Computed values

Calculations on interstitial Al in beta-Si3N4 (P63/m) with DD-RSH-CAM (remark: a lower state may be missing; an unsure finite-size correction; a charge may not be stable; the carriers may be the host's own; this method missed its lab check) yield a (4-/5-) CTL above the VBM of 6.19 eV and a (4-/5-) CTL below the CBM of 0.69 eV.

Calculations on an O vacancy near the interface of HfO2/SiO2 on Si(110) (1.0 Å into the amorphous SiO2 from interface 2, the first interface of SiO2 with HfO2, at a site bonded to 2 Hf + 1 Si, Fermi level at the VBM of Si, against O2 molecules) with HISS (remark: one site in one model; includes a wider rearrangement of the stack; not checked against measurements) yield a formation energy for a defect charge of +2 of 5.40 eV.

Calculations on the reaction F* + aniline → NHPh* + HF on a-HfO₂ with 6.7 F/nm² (simulation cell cross-section 1.19 nm²) with HSE06-D3(BJ)//r2SCAN+rVV10 (remark: r2SCAN+rVV10 missed its lab check on barriers; includes a rearrangement of the surface; one patch of a glass that a learned potential made; the slab has a lower form) yield an activation barrier from the adsorbed state of 2.12 eV.

With r²SCAN, we obtain for Cl solute at a Σ17 [001](410) symmetric tilt GB in fcc Cu (one solute per 0.79 nm² of boundary area) (remark: only its sign was checked against measurements) a Rice-Wang embrittlement energy per solute atom, signed negative for embrittlers and positive for cohesion enhancers, solute not redistributed after cleavage of -2.83 eV and a change in the Griffith work of interfacial separation due to the solute (solute left at the site where cleavage finds it) of -0.57 J m⁻².

With r²SCAN, we obtain for Mg replacing Ti in anatase titanium dioxide (q = 0) (remark: such values missed their lab check, which had only other elements; metastable, as the same atoms form a lower defect) an initial-state E_B(defective) − E_B(pristine) for Ti 2p, averaged over 3 atoms 3.0 Å from the defect center of -0.20 eV, an initial-state Ti 2p core-level binding energy shift relative to the pristine crystal for an atom 3.2 Å from the defect center of -0.46 eV, an initial-state Ti 2p core-level binding-energy shift relative to the perfect crystal (single atom 3.7 Å from the defect center, lower value of the 2 inequivalent sites at that distance) of -0.26 eV and a Ti 2p BE(defective) − BE(pristine), initial state only, 2-atom mean for the higher-valued of 2 kinds of site at 3.7 Å from the defect centre of -0.20 eV.

Calculations on sphalerite-type ZnO with Mg occupying 50% of the cation sublattice (fully relaxed Zn₂₄Mg₂₄O₄₈ supercell, one special quasi-random structure) with r2SCAN+rVV10 yield a mean Bader net atomic charge on zinc of 1.26 e, a mean Bader net atomic charge on magnesium of 1.73 e and a mean Bader net atomic charge on oxygen of -1.49 e.

With r2SCAN+rVV10, we obtain for the reaction Si2H6(g) → Si2H5* + H* (dissociative adsorption) at the two atoms of one dimer (bare Ge and bare Ge) on clean Si(001)-2×1 whose outermost atomic layer is Ge (periodic surface cell, 2.36 nm²) a d(Si–Ge) at the TS (bond formed) of 2.78 Å, a d(H–Ge) at the TS (bond formed) of 1.67 Å, a TS bond length of the Si–H bond that is cleaved of 1.76 Å and a lower bound on ν_imag at the transition state of 206 cm⁻¹.

With r2SCAN+rVV10, we obtain for the reaction O-H* + PCl3 → O-PCl2* + HCl on a-SiO₂ (4.1 OH/nm²) (simulation cell cross-section 1.45 nm²) (remark: one patch of a glass that a learned potential made; the slab has a lower form) a P-O distance of the bond formed in the reaction, in the product geometry of 1.63 Å and a H-O distance of the bond formed in the reaction, in the product geometry of 0.96 Å.

With r2SCAN+rVV10 with HSE06 band edges, we obtain for Cl replacing S in 2H-molybdenum disulfide (remark: such peaks were too low in GaN; this method missed its lab check on levels) a peak emission energy E_em for hole capture at charge 0 (if radiative) of 0.81 eV.

Calculations on the gas-phase electron-impact dissociative ionization e + RuO₂(OH) → RuO(OH)⁺ + O + 2e with ωB97M-V//ωB97X-D3(BJ) (remark: not checked against measurements; unsure, as CCSD(T) disagrees) yield a thermochemical threshold E_th(0 K) of 12.75 eV.

Calculations on a Xe atom (no bond to the surface) of reacted XeF2 (split into Xe (with no bond to the surface) and 2 × F (on Al)) on bare NiAl(110) (coverage 1.08 per nm²) with RPBE ΔSCF on r2SCAN+rVV10 geometries (remark: not checked against measurements; other products may be lower; the hole is probably overscreened in this small cell) yield a xenon 3d5/2 core-electron binding energy shift (ΔCEBE) from Xe bonded to 2 F in gaseous XeF₂, after addition of the work function of the surface without adsorbate of -4.44 eV.

With r2SCAN+rVV10//rev-vdW-DF2, we obtain for H-covered Ir(211) surface (atomic H adlayer) (cell cross-section 1.09 nm^2) an E_f per adsorbate at 0.9 nm⁻² (average, referenced to H₂(g)) of -0.92 eV, an E_f per adsorbate at 5.5 nm⁻² (average, referenced to H₂(g)) of -0.95 eV, an E_f per adsorbate at 9.1 nm⁻² (average, referenced to H₂(g)) of -0.81 eV, an E_f per adsorbate at 11.0 nm⁻² (average, referenced to H₂(g)) of -0.78 eV, an E_f per adsorbate at 12.8 nm⁻² (average, referenced to H₂(g)) of -0.72 eV and an E_f per adsorbate at 14.6 nm⁻² (average, referenced to H₂(g)) of -0.68 eV.

Calculations on the gas-phase dissociative electron attachment e⁻ + SiH(OEt) → Si(OEt)⁻ + H with ωB97M-V//ωB97X-D3(BJ) (remark: not checked against measurements) yield a thermochemical threshold E_th(0 K) of 2.87 eV.

Calculations on thermal ALD of Rh on Rh(211) using CpRh(C2H4)2 followed by NH₃ (doses: 10 Pa for 2 s then 100 Pa for 10 s, with 5 s purges) with a mean-field microkinetic model on r2SCAN+rVV10//rev-vdW-DF2 (worse than guessing on published processes) (remark: this model missed its lab check; every site acts as a step edge in the model; the precursor already loosens a ligand as it lands; the model has no sink for the precursor's carbon, so any that stays limits growth; the slab's lower magnetic state isn't used) yield a lowest deposition temperature within the ALD window, scanned from 50 to 400 °C of 400 °C.

With PBE0-D3(BJ)/SMD//B3LYP-D4, we obtain for the transformation of HF plus Si(OH)₃(NH₂) into NH₃ plus SiF(OH)₃ under aqueous conditions (undissociated species, c = 1 mol/L, pure H2O as implicit solvent only) (remark: checked against only a few measurements; the continuum hydrates HF too weakly) a ΔG at 25 °C of -75.1 kJ/mol.

Calculations on Mo(CO)6 adsorbed on a full inhibitor layer of aniline (bound by aniline + OH* → C6H6N* + H2O; 4.5 per nm²) on amorphous Al2O3 with 7.2 OH per nm² (1.11 nm² cell) with rev-vdW-DF2//r2SCAN+rVV10 (remark: not checked against measurements; one patch of a glass that a learned potential made; the slab has a lower form) yield an adsorption energy for molecular (undissociated) adsorption, negative if favourable of -0.28 eV.